Computed values

According to r2SCAN meta-GGA, an O atom (neighbours Zn at 1.97 Å (which has 2 O), Zn at 2.01 Å (4 O), In at 2.20 Å (6 O), In at 2.23 Å (6 O); 2.42 Å from the defect) at an O vacancy holding one H (charge -1; as H on metal; the missing O was bonded to 1 Ga and 2 Zn; nearest metals Ga at 1.7 Å, Zn at 1.9 Å, Zn at 2.1 Å, Ga at 3.2 Å and Ga at 3.6 Å) in amorphous form of InGaZnO4 (remark: not checked against measurements; a learned potential made the glass; it may ionize in a larger cell; metals trap two of the electrons, and in HSE06 such forms are almost never as stable as charge +1; without the cell's charged background, about 0.2 eV higher per unit of positive charge; with the core hole its sign may differ) has an initial-state O 1s core-level shift (CLS) from the mean O binding energy in the defect-free film of 0.05 eV and an O 1s binding energy shift without final-state effects, relative to the same atom in the absence of the defect of 0.57 eV.